Al2TiBa3O9 in P-3m1 by DFT (PBEsol) -> average DOS within approximately ±0.4 eV of the Fermi level 0.704 states/eV per atom
3R-GaCuO2 by r2SCAN meta-GGA (remark: doubtful) -> harmonic average of the effective mass of holes over crystal directions 1.910 m0